Simulation summary

CuGaSSe in Cc, (010)-oriented surface, 15.4 Å thick layer by DFT (LDA) => VBM depth below vacuum 5.25 eV